Calculated properties

SrCaRh2Si2 in P4mm | r2SCAN | electronic density of states at the Fermi level N(EF) 0.45 per eV per atom
Sr3LaCu2O8 in No. 38 | r2SCAN | imaginary part of the interband dielectric function at 3 eV 1.5 | imaginary part of the interband dielectric function at 5 eV 0.30